Simulation summary

Within LDA+SOC, Co1 Fe3 Ni2 in #123 is found to have a density of electronic states g(E) within roughly 0.2 eV on either side of the Fermi level of 1.289 states/eV per atom, a maximum local spin moment of 2.394 Bohr magnetons and a largest absolute orbital contribution to an atom's magnetic moment of 0.054 Bohr magnetons.
Ni4CuAl3 in P4/mmm was studied in HSE06 hybrid DFT, where its density of electronic states g(E) within roughly 0.2 eV on either side of the Fermi level equals 0.315 states/eV per atom.
Within HSE06 hybrid DFT, TaOsP in P-62m is found to have a density of electronic states g(E) within roughly 0.2 eV on either side of the Fermi level of 0.558 states/eV per atom.
Within rev-vdW-DF2, N1 Zr2 in #58 is found to have a density of electronic states g(E) within roughly 0.2 eV on either side of the Fermi level of 0.517 states/eV per atom and a relative energy E$_{rel}$ (reference: P42/mnm structure) of -0.02 meV per atom.
Co1 La1 P1 in #109 (under biaxial strain of +0.8% in the (001) plane) was studied in r2SCAN meta-GGA, where its density of electronic states g(E) within roughly 0.2 eV on either side of the Fermi level equals 1.022 states/eV per atom, its energy relative to the unstrained structure equals 1.419 meV per atom and its average in-plane stress (tensile positive) equals 1.398 GPa.
Within BEEF-vdW, Ge6 Pd1 Pt1 Sr2 in #38 is found to have a density of electronic states g(E) within roughly 0.2 eV on either side of the Fermi level of 0.379 states/eV per atom.
Within HSE06 hybrid DFT, Al1 Mn1 Ni1 W1 in #216 is found to have a density of electronic states g(E) within roughly 0.2 eV on either side of the Fermi level of 0.628 states/eV per atom and an average Fermi velocity of 4.185 10⁵ m/s.
Within BEEF-vdW, Fe1 Ir7 in #225 (at 15 GPa) (remark: not the ground state) is found to have a density of electronic states g(E) within roughly 0.2 eV on either side of the Fermi level of 0.984 states/eV per atom, a spin polarization near E$_F$ of 19.80 % and a maximum local spin moment of 2.944 Bohr magnetons.
Within M06-SX, S1 W2 in #129 is found to have a density of electronic states g(E) within roughly 0.2 eV on either side of the Fermi level of 0.354 states/eV per atom.
Al1 Co1 Cu1 in #107 (-3.6% [110] uniaxial strain, lateral dimensions fixed) was studied in HSE06 hybrid DFT, where its density of electronic states g(E) within roughly 0.2 eV on either side of the Fermi level equals 0.277 states/eV per atom and its average Fermi velocity equals 7.045 10⁵ m/s.
Within r2SCAN meta-GGA, Cd1 Cu2 O3 Se1 Si1 in #8 is found to have a density of electronic states g(E) within roughly 0.2 eV on either side of the Fermi level of 0.132 states/eV per atom.
Sb1 Ti1 Zr1 in #107 was studied in DFT (PBEsol), where its density of electronic states g(E) within roughly 0.2 eV on either side of the Fermi level equals 1.008 states/eV per atom, its average Fermi velocity equals 2.494 10⁵ m/s, its Voigt–Reuss–Hill shear modulus equals 63.14 GPa, its aggregate Young's modulus Y (VRH) equals 161.2 GPa, its stiffness matrix element C11 equals 177.7 GPa and its stiffness matrix element C12 equals 101.5 GPa.
SrMgSi4 in P6/mmm was studied in r2SCAN+SOC, where its density of electronic states g(E) within roughly 0.2 eV on either side of the Fermi level equals 0.444 states/eV per atom.
Within DFT (PBEsol), Nb1 Sn1 Ti2 in #40 (using the Ti$_2$VSn cell parameters) (remark: doubtful: the average over energy may be far from the value at the Fermi level itself, and can even change the other way) is found to have a density of electronic states g(E) within roughly 0.2 eV on either side of the Fermi level of 1.438 states/eV per atom.
Within r2SCAN meta-GGA, Bi1 Sb2 Sr2 in #71 is found to have a density of electronic states g(E) within roughly 0.2 eV on either side of the Fermi level of 0.397 states/eV per atom.
Al1 Cu3 in #139 was studied in OFR2, where its density of electronic states g(E) within roughly 0.2 eV on either side of the Fermi level equals 0.309 states/eV per atom and its average Fermi velocity equals 9.451 10⁵ m/s.
Within HSE06 hybrid DFT, Al1 Ir1 Rh1 Ti1 in #119 is found to have a density of electronic states g(E) within roughly 0.2 eV on either side of the Fermi level of 0.198 states/eV per atom, an average Fermi velocity of 8.190 10⁵ m/s, a Voigt–Reuss–Hill shear modulus of 131.6 GPa, an aggregate Young's modulus Y (VRH) of 334.0 GPa, a stiffness matrix element C11 of 383.9 GPa and a stiffness matrix element C12 of 173.7 GPa.
Within HSE06 hybrid DFT, Al1 Au1 Ti1 Zn1 in #47 is found to have a density of electronic states g(E) within roughly 0.2 eV on either side of the Fermi level of 0.422 states/eV per atom and an average Fermi velocity of 5.688 10⁵ m/s.
Ga1 Ni1 O3 in #194 (under biaxial strain of -1% in the (11$\bar{2}$0) plane) was studied in DFT (PBEsol), where its density of electronic states g(E) within roughly 0.2 eV on either side of the Fermi level equals 0.254 states/eV per atom, its spin polarization near E$_F$ equals 98.64 %, its maximum local spin moment equals 0.762 Bohr magnetons, its energy relative to the unstrained structure equals 1.400 meV per atom and its average in-plane stress (tensile positive) equals -2.353 GPa.
Al1 Ge1 Ni1 in #216 (+2.4% [110] uniaxial strain, lateral dimensions fixed) was studied in HSE06 hybrid DFT, where its density of electronic states g(E) within roughly 0.2 eV on either side of the Fermi level equals 0.275 states/eV per atom, its average Fermi velocity equals 10.95 10⁵ m/s, its energy relative to the unstrained structure equals 5.035 meV per atom and its σ$_{uniaxial}$ (tensile > 0) equals 4.797 GPa.
Within HSE06 hybrid DFT, ordered Hf$_2$Nb$_2$In$_{0.5}$Ga$_{0.5}$ in #65 is found to have a density of electronic states g(E) within roughly 0.2 eV on either side of the Fermi level of 0.734 states/eV per atom.
Within HSE06 hybrid DFT, ZrIrCoAl in F-43m (-1.2% biaxial strain in the (001) plane) is found to have a density of electronic states g(E) within roughly 0.2 eV on either side of the Fermi level of 0.203 states/eV per atom, a spin polarization near E$_F$ of 100 %, a maximum local spin moment of 1.601 Bohr magnetons, an energy relative to the unstrained structure of 3.299 meV per atom and an average in-plane stress (tensile positive) of -2.933 GPa.
niobium disilicide (NbSi$_2$) in #63 was studied in DFT-LDA, where its density of electronic states g(E) within roughly 0.2 eV on either side of the Fermi level equals 0.414 states/eV per atom.
Within PBEsol+SOC, Al3 Co1 Ni2 Zr3 in #189 is found to have a density of electronic states g(E) within roughly 0.2 eV on either side of the Fermi level of 0.724 states/eV per atom.